## antiparallel bilayer of H-WTe2 on H-MoTe2 in AbA AcA stacking, stacking written from the bottom layer up, anion sites capitalized, lattice mismatch fully accommodated by strain
HSE06-D3(BJ) on r²SCAN+rVV10 geometries results
remark: not checked against measurements
electrostatic potential of the top vacuum region relative to the bottom one: 13.1 mV

## the intermediate in the aqueous cleavage of the Si-H bond of Si(SiH3)F2-H (a cluster model of silicon) by F⁻, 3 further explicit waters, etchant at 1 mol/L, associative path; at this point: adduct
B3LYP-D4/C-PCM results
length of the Si–H bond to the leaving group: 1.506 Å
internuclear separation R(Si–O) of the new bond: 2.124 Å
angle θ between the newly formed bond and the bond to the leaving group (LG): 82 °

## α-cristobalite SiO2(101) with 4.9 Si-H per nm², etch step (*O)3SiH + HF(g) → (*O)3SiF + H2(g) (HF replacing H), cell area 1.63 nm²
HSE06-D3(BJ)//r²SCAN+rVV10 with a ωB97M-V cluster correction results
remark: r2SCAN+rVV10 missed its lab check on barriers
E_act (adsorbed reactants → TS): 1.61 eV
barrier height relative to the separated reactants: 1.37 eV
ΔE‡_rev (adsorbed products → TS): 2.85 eV

## GeNi₂P (No. 57), r²SCAN geometry, cell setting with c < b < a
GGA-PBEsol results
areal ballistic conductance for transport normal to the (001) plane: 0.811 ×10¹⁵ S/m²
areal ballistic conductance for transport normal to the (100) plane: 0.659 ×10¹⁵ S/m²
areal ballistic conductance for transport normal to the (010) plane: 0.816 ×10¹⁵ S/m²
areal ballistic conductance for transport normal to the (110) plane: 0.760 ×10¹⁵ S/m²
areal ballistic conductance for transport normal to the (101) plane: 0.728 ×10¹⁵ S/m²
areal ballistic conductance for transport normal to the (011) plane: 0.755 ×10¹⁵ S/m²